Q: What does r²SCAN+rVV10 give for SF6 adsorbed on a free sheet of graphene (coverage 0.77 per nm², intact)?
A: The shortest nonbonded distance from adsorbate F to surface C is 3.25 Å and the largest change in S-F bond length on adsorption is -0.001 Å.